Computed values

compound	theory	remark	first-neighbour Ir distance at the step foot [angstrom]	Bader charge at the step's foot [e]	size of the Hirshfeld local spin moment at the step foot [Bohr magnetons]
a single Ir adatom at a B step (with a triangular microfacet), with Zn in every second site of its edge, of Ir(111)	r²SCAN+rVV10	the adatom is metastable, as it's lower once it enters or rearranges the surface; the added element's arrangement is assumed	2.48	-0.15	0.24